hybrid DFT (HSE06) gives a (110)-oriented Cu2 In1 Zr1 surface [Fm-3m, no. 225] (4.5 Å thin film) a theoretical energy gap of 0.00 eV.
hybrid DFT (HSE06) gives the (100) surface of Y3CuO [Cmcm] (3.6 Å film) an electronic density of states near the Fermi level (within about 0.4 eV) of 0.559 states/eV per atom.
DFT (r2SCAN) gives In_Si in Ca2 Li4 Mg1 N6 Si2 [C2/m, no. 12] (1 out of 4) a total spin moment m_s of the cell of 1 μB and a highest spin moment of any atom of 0.197 μB.
hybrid DFT (HSE06) predicts that neutral V_O (site 4 of 6) in Cd1 Mg1 O6 Zn4 [Pm, no. 6] (24 atoms/cell) has a theoretical maximum bandgap in the neighbourhood of the Fermi energy of 2.218 eV and a theoretical HOMO-LUMO energy gap ΔE_HL of 2.218 eV.
SevenNet-0 (machine-learned potential) gives a (110)-oriented Al3 Ni4 Zn1 surface [P4/mmm, no. 123] (10.1 Å thin film) a surface energy σ of 1.19 J/m^2.
DFT (PBEsol) predicts that Co7 Ir1 [R-3m, no. 166] has an E_form of 0.08 eV per atom.
DFT (PBEsol) gives Ag4SiCO6 [Pm] an isotropic aggregate V_S of 1.690 km s⁻¹ and a Debye temperature from elastic constants of 246.1 K.
DFT (PBEsol) predicts that a (001)-oriented As2 Ni4 Sc1 surface [P4₂/mnm, no. 136] (9.3 Å thin film) has a work function of 4.58 eV.
SevenNet-l3i5 (machine-learned potential) predicts that Ge4 S1 Se6 Sn4 Te1 [Pm, no. 6] has a K_0 of 31 GPa.
r2SCAN0 gives Hg_Zn (site 2 of 2) in Mo1 N4 Zn3 [Pmn2₁, no. 31] (1 out of 12) a theoretical maximum bandgap in the neighbourhood of the Fermi energy of 4.069 eV and a theoretical HOMO-LUMO energy gap ΔE_HL of 4.069 eV.
DFT (PBEsol) predicts that FrAgSnCl6 [P312] (remark: doubtful) has a direction-averaged hole mass m_h (harmonic mean) of 6.296 m₀.
optB88-vdW gives a (110)-oriented As1 Cs2 F6 Rb1 surface [Fm-3m, no. 225] (13.3 Å thin film) (remark: doubtful: it includes the strain energy of another functional's geometry) a surface energy σ of 0.42 J/m^2.
DFT (r2SCAN) predicts that a (010)-oriented Ga1 O2 Tl1 surface [Ima2, no. 46] (8.0 Å thin film) has a surface energy σ of 0.86 J/m^2.
hybrid DFT (HSE06) gives MgHf2C [R3m] an electronic density of states near the Fermi level (within about 0.2 eV) of 0.439 states/eV per atom and a Fermi velocity averaged over the Fermi surface of 4.777 10⁵ m/s.
HISS predicts that a film with its surfaces parallel to the (010) planes of Ag5 Sn1 (film thickness ~9 Å, {110}-oriented with respect to the parent cubic axes, Au in place of the outermost Ag) has an electronic density of states near the Fermi level (within about 0.2 eV) of 0.220 states/eV per atom.
r2SCAN+D3(BJ) gives P_O in rhombohedral BaBiO₃ [R-3, no. 148] (1 out of 18) (remark: doubtful: it includes the strain energy of another functional's geometry) a substitution energy E_sub of 5.12 eV.